DFT results

With vdW-DF3-opt1, we obtain for a substitutional Rh impurity at the Ga site (Rh_Ga) in wurtzite GaAs (P6₃mc, No. 186) (1-in-24 replacement) (remark: doubtful: it includes the strain energy of another functional's geometry) a substitution energy E_sub of 1.7 eV.